Simulation summary

Q: What does r2SCAN give for MoSi2-type Au2Al (space group I4/mmm) (+3% biaxial strain in the (110) plane)?
A: The lattice constant a is 3.332 Å, the lattice constant c is 9.055 Å, the density is 13.94 g/cm³, the mean distance to the nearest neighbour is 2.669 Å, the shortest distance from Al to its first shell of neighbours is 2.669 Å and the longest distance from Al to its first shell of neighbours is 3.332 Å.

Task: estimate the r2SCAN result for monoclinic HfPd intermetallic (space group P21/m).
Answer: lattice constant a 3.298 Å, lattice constant b 4.352 Å, lattice constant c 5.421 Å, density 12.80 g/cm³, mean distance to the nearest neighbour 2.768 Å and mean distance from Hf to its 7 nearest neighbours 2.814 Å

Task: estimate the r2SCAN result for orthorhombic NbRh5 intermetallic (space group Cmmm) (biaxially strained by -1.2% in the (001) plane).
Answer: lattice constant a 3.803 Å, lattice constant b 11.37 Å, lattice constant c 3.907 Å, density 11.95 g/cm³, mean distance to the nearest neighbour 2.662 Å and shortest distance from Nb to its first shell of neighbours 2.654 Å

Q: What does r²SCAN+D3(BJ) give for trigonal tellurium disulfide (space group P-3m1) (biaxially strained by -3% in the (0001) plane)?
A: The lattice constant a is 3.676 Å, the lattice constant c is 6.017 Å, the density is 4.522 g/cm³, the mean distance to the nearest neighbour is 2.653 Å, the shortest distance from Te to its first shell of neighbours is 2.653 Å and the longest distance from Te to its first shell of neighbours is 2.653 Å.

Q: What does HSE06 give for Na3TeO3F3 (space group R3) (at 6 GPa)?
A: The lattice constant a is 5.546 Å, the density is 4.083 g/cm³, the mean distance to the nearest neighbour is 1.999 Å and the change in volume is -9.907 %.

Measurements on F2 (solid) at ambient pressure find a density of 1.9 g/cm³.
Task: estimate the r²SCAN+D3(BJ) result for rhombohedral fluorine (space group R-3m) (at 6 GPa) (remark: doubtful).
Answer: lattice constant a 2.738 Å, lattice constant c 9.926 Å, density 2.937 g/cm³, mean distance to the nearest neighbour 1.397 Å, shortest distance from F to its first shell of neighbours 1.397 Å and longest distance from F to its first shell of neighbours 1.397 Å

Q: What does r2SCAN give for monoclinic ordered In0.2Ga0.4Al0.4N (space group Cm)?
A: The lattice constant a is 16.76 Å, the lattice constant b is 3.202 Å, the lattice constant c is 4.532 Å, the density is 5.365 g/cm³, the mean distance to the nearest neighbour is 1.925 Å and the β of the conventional cell is 105.7 °.

Task: estimate the r²SCAN+rVV10 result for monoclinic Sn3S2I2 (space group C2/m).
Answer: lattice constant a 13.33 Å, lattice constant b 4.189 Å, lattice constant c 8.398 Å, density 4.840 g/cm³, mean distance to the nearest neighbour 2.803 Å and β of the conventional cell 99.39 °

Q: What does HSE06 give for CaZr2TeO8 (space group Cmmm) (+1.5% biaxial strain in the (001) plane)?
A: The lattice constant a is 6.844 Å, the lattice constant b is 6.979 Å, the lattice constant c is 6.526 Å, the density is 5.094 g/cm³, the mean distance to the nearest neighbour is 1.989 Å and the shortest distance from Te to its first shell of neighbours is 1.914 Å.

Experimentally, Cu3Sn (phase not stated) has a density of 8.9 g/cm³ (298 K).
Task: estimate the r2SCAN result for Cu3Sn (space group P63/mmc).
Answer: lattice constant a 5.537 Å, lattice constant c 4.238 Å, density 9.129 g/cm³, mean distance to the nearest neighbour 2.610 Å, shortest distance from Sn to its first shell of neighbours 2.724 Å and longest distance from Sn to its first shell of neighbours 2.771 Å

Q: What does r2SCAN give for cubic MnCu4In intermetallic (space group F-43m)?
A: The lattice constant a is 6.913 Å, the density is 8.522 g/cm³, the mean distance to the nearest neighbour is 2.580 Å, the shortest distance from In to its first shell of neighbours is 2.867 Å and the longest distance from In to its first shell of neighbours is 2.994 Å.

Q: What does r2SCAN give for tetragonal NiPtAl2 intermetallic (space group P4/mmm) (ε_[001] = +1.6%, uniaxial)?
A: The lattice constant a is 4.029 Å, the lattice constant c is 3.258 Å, the density is 9.659 g/cm³, the mean distance to the nearest neighbour is 2.591 Å, the shortest distance from Pt to its first shell of neighbours is 2.591 Å and the longest distance from Pt to its first shell of neighbours is 3.258 Å.

Q: What does r2SCAN give for rhombohedral TaRh3 intermetallic (space group R-3m)?
A: The lattice constant a is 5.463 Å, the lattice constant c is 6.695 Å, the density is 14.10 g/cm³, the mean distance to the nearest neighbour is 2.731 Å and the mean distance from Ta to its 12 nearest neighbours is 2.732 Å.

Task: estimate the r2SCAN result for La3N2S (space group C2/m).
Answer: lattice constant a 6.640 Å, lattice constant b 3.830 Å, lattice constant c 9.792 Å, density 6.359 g/cm³, mean distance to the nearest neighbour 2.666 Å and mean distance from S to its 6 nearest neighbours 2.972 Å

Q: What does r2SCAN give for trigonal strontium titanium zirconium oxide (Sr3Ti2ZrO9) (space group P-3m1) (biaxially strained by +1.2% in the (0001) plane)?
A: The lattice constant a is 5.698 Å, the lattice constant c is 6.860 Å, the density is 5.111 g/cm³, the mean distance to the nearest neighbour is 2.133 Å, the shortest distance from Ti to its first shell of neighbours is 1.951 Å and the longest distance from Ti to its first shell of neighbours is 1.984 Å.

Q: What does r²SCAN+D3(BJ) give for trigonal titanium molybdenum selenide (TiMo2Se6) (space group P3m1)?
A: The lattice constant a is 3.358 Å, the lattice constant c is 19.22 Å, the density is 6.313 g/cm³, the mean distance to the nearest neighbour is 2.534 Å, the shortest distance from Mo to its first shell of neighbours is 2.535 Å and the longest distance from Mo to its first shell of neighbours is 2.538 Å.